Calculated properties

r2SCAN meta-GGA gives the point defect Bi(La) in hexagonal La2O3 in P-3m1, no. 164 (charge +2, on the O site with 4 La at 2.37 to 2.45 Å, atom: Bi with 6 O at 2.12 to 2.21 Å, part of the defect) a ground-state q_Bader(Bi) of 2.43 e.